monoclinic zirconium oxide (P21/c, No. 14) was studied in ensemble Monte Carlo (on r2SCAN's valleys corrected by HSE06), where its μe along the field (Monte Carlo, 600 K) equals 5 cm2/V·s, its average electron energy at 100 kV/cm and 600 K equals 0.092 eV, its average electron velocity over the first 50 nm at 100 kV/cm and 600 K equals 0.05 10⁷ cm/s and its drift velocity of electrons at 600 K in an electric field of 100 kV/cm equals 0.05 10⁷ cm/s.
Ruddlesden–Popper Ba3Sn2O7 was studied in ensemble Monte Carlo (on r2SCAN's valleys corrected by HSE06), where its μe along the field (Monte Carlo, 600 K) equals 29 cm2/V·s, its average electron energy at 100 kV/cm and 600 K equals 0.082 eV, its average electron velocity over the first 50 nm at 100 kV/cm and 600 K equals 0.28 10⁷ cm/s and its drift velocity of electrons at 600 K in an electric field of 100 kV/cm equals 0.29 10⁷ cm/s.
chalcopyrite magnesium germanium arsenide (bands: r2scan, direction: fastest, kelvin: 600, field: 100, length: 50) was studied in Monte Carlo on r2SCAN's valleys, where its μe along the field (Monte Carlo, 600 K) equals 750 cm2/V·s.
Rb2Li2SiO4 (P-1, No. 2) was studied in ensemble Monte Carlo (on r2SCAN's valleys corrected by HSE06), where its μe along the field (Monte Carlo, 600 K) equals 15 cm2/V·s, its average electron energy at 100 kV/cm and 600 K equals 0.083 eV, its average electron velocity over the first 50 nm at 100 kV/cm and 600 K equals 0.15 10⁷ cm/s and its drift velocity of electrons at 600 K in an electric field of 100 kV/cm equals 0.15 10⁷ cm/s.
Within ensemble Monte Carlo (on r2SCAN's valleys corrected by HSE06), Ag2BeGeO4 (I-4) is found to have a μe along the field (Monte Carlo, 600 K) of 49 cm2/V·s, an average electron energy at 100 kV/cm and 600 K of 0.089 eV, an average electron velocity over the first 50 nm at 100 kV/cm and 600 K of 0.44 10⁷ cm/s and a drift velocity of electrons at 600 K in an electric field of 100 kV/cm of 0.47 10⁷ cm/s.